Simulation summary

formula & system & theory & remark & E$_{f}$(vacancy) (vs. N$_{2}$ at 0 K, uncorrected) [eV] \\
\hline
Mo(110)/wz-Al$_{0.67}$Sc$_{0.33}$N(0001)/Mo(110) heterostructure under short-circuit conditions & 8 cation planes thick, ordered alloy with zigzag chains of the rarer cation, bcc Mo strained to fit the film, abrupt single-domain model, polarized from bottom to top, with one N vacancy in the outermost layer at the bottom interface, one per 83 Å², neutral cell & PBEsol with a finer k-mesh on r2SCAN+rVV10 geometries & not checked against measurements & 2.20 \\